| Crystal | Symmetry | System | Functional | Remark | Result |
|---|---|---|---|---|---|
| AgPb3 | I4/mmm | +1.5% biaxial strain in the (100) plane | r²SCAN | - | electronic density of states near the Fermi level (within about 0.2 eV) 0.395 states/eV per atom; average electron speed at the Fermi level 10.45 10⁵ m/s |
| hexagonal Fe₃GeOS₄ | P-6m2 | +2.4% (0001) biaxial strain | SCAN | - | electronic density of states near the Fermi level (within about 0.2 eV) 0.526 states/eV per atom; spin polarisation near the Fermi level -85.87 %; largest local magnetic moment (spin contribution) 3.555 Bohr magnetons |
| trigonal C₃GeSi₃Sn | P3m1 | uniaxial strain ε = -1% along [1-100] | GGA-PBEsol | - | electronic density of states near the Fermi level (within about 0.2 eV) 0.181 states/eV per atom |
| tetragonal O₆RuSr₂Ta | P4/mmm | - | AM05 | - | electronic density of states near the Fermi level (within about 0.2 eV) 0.298 states/eV per atom; spin polarisation near the Fermi level -24.61 %; largest local magnetic moment (spin contribution) 0.713 Bohr magnetons |
| rock-salt ScN | Fm-3m | -1% biaxial strain in the (001) plane | GGA-PBEsol | - | electronic density of states near the Fermi level (within about 0.2 eV) 0.031 states/eV per atom; E(ε) − E(0) 3.709 meV per atom; average in-plane normal stress (+ tensile, − compressive) -5.172 GPa |
| cubic Sn | Pm-3m | - | r2SCAN+rVV10 | doubtful | electronic density of states near the Fermi level (within about 0.2 eV) 0.537 states/eV per atom; average electron speed at the Fermi level 13.65 10⁵ m/s |
| rhombohedral Bi₂I₂MnP₂ | R-3m | -1.5% (0001) biaxial strain | rev-vdW-DF2 | doubtful | electronic density of states near the Fermi level (within about 0.2 eV) 0.182 states/eV per atom; spin polarisation near the Fermi level -8.43 % |
| HfS₂SnTe₂ | - | 2D sheet, +3% in-plane uniaxial strain perpendicular to the shortest lattice vector, other dimensions fixed | RPBE | - | electronic density of states near the Fermi level (within about 0.2 eV) 0.260 states/eV per atom |
| α-MnTe | - | - | GGA-PBEsol | doubtful | electronic density of states near the Fermi level (within about 0.2 eV) 0.197 states/eV per atom |
| Ni3Pd | Cmmm | at 4 GPa | GGA-PBE | doubtful: the average over energy may be far from the value at the Fermi level itself, and can even change the other way | electronic density of states near the Fermi level (within about 0.2 eV) 1.411 states/eV per atom |
| orthorhombic O₄SiTi₃ | Imm2 | - | GGA-PBE | - | electronic density of states near the Fermi level (within about 0.2 eV) 0.433 states/eV per atom |
| cubic NbW₃ | Fm-3m | - | r²SCAN | - | electronic density of states near the Fermi level (within about 0.2 eV) 0.391 states/eV per atom; average electron speed at the Fermi level 7.876 10⁵ m/s |
| MgPd2Sn2 | P4/nmm | - | r²SCAN | doubtful | electronic density of states near the Fermi level (within about 0.2 eV) 0.397 states/eV per atom |
| orthorhombic N₃V₂Zr | Immm | - | GGA-PBE | - | electronic density of states near the Fermi level (within about 0.2 eV) 0.723 states/eV per atom |
| tetragonal AsInN₂ | P-4m2 | - | LAK | - | electronic density of states near the Fermi level (within about 0.2 eV) 0.191 states/eV per atom; average electron speed at the Fermi level 7.739 10⁵ m/s |
| orthorhombic ordered Sn₀.₅Si₀.₅Ge₂Pb | Amm2 | +1.5% (010) biaxial strain | GGA-PBEsol | doubtful: the average over energy may be far from the value at the Fermi level itself, and can even change the other way | electronic density of states near the Fermi level (within about 0.2 eV) 0.120 states/eV per atom |
| L12 NbRu₃ | - | -1.6% (001) biaxial strain | PBE+D3(BJ) | - | electronic density of states near the Fermi level (within about 0.2 eV) 1.092 states/eV per atom; average electron speed at the Fermi level 4.896 10⁵ m/s; E(ε) − E(0) 9.121 meV per atom; average in-plane normal stress (+ tensile, − compressive) -6.722 GPa |
| La3Ni2B2N3 | I4/mmm | -1.2% biaxial strain in the (001) plane | rSCAN | - | electronic density of states near the Fermi level (within about 0.2 eV) 0.387 states/eV per atom |
| orthorhombic Ta₂W₃ | Fmmm | -1.2% (010) biaxial strain | PW91 | - | electronic density of states near the Fermi level (within about 0.2 eV) 0.510 states/eV per atom |
| monoclinic Ni₂PdPt | C2/m | - | DFT-LDA | - | electronic density of states near the Fermi level (within about 0.2 eV) 1.572 states/eV per atom; average electron speed at the Fermi level 2.534 10⁵ m/s; spin polarisation near the Fermi level -65.21 %; largest local magnetic moment (spin contribution) 0.786 Bohr magnetons |
| rhombohedral Na₂O₆OsTa | R-3 | - | GGA-PBE | - | electronic density of states near the Fermi level (within about 0.2 eV) 0.436 states/eV per atom |
| cubic RuTi | Pm-3m | fixed TiFe cell | GGA-PBEsol | - | electronic density of states near the Fermi level (within about 0.2 eV) 0.262 states/eV per atom; average electron speed at the Fermi level 7.956 10⁵ m/s |
| cubic GaLi₃ | Fm-3m | uniaxial strain ε = +1% along [111] | DFT-LDA | - | electronic density of states near the Fermi level (within about 0.2 eV) 0.409 states/eV per atom; average electron speed at the Fermi level 7.891 10⁵ m/s |
| hexagonal C₂Cu₃Pr | P6/mmm | - | GGA-PBE | doubtful | electronic density of states near the Fermi level (within about 0.2 eV) 1.477 states/eV per atom |